Calculated properties

When Sr2CoRh3 (R-3m) is calculated with r2SCAN, the largest atomic moment is 2.07 μB, the magnetisation is 0.00 T, the size of the spin polarisation at Fermi level is 0.00 % and the lead of parallel spins over the best other order is -9 meV per magnetic atom.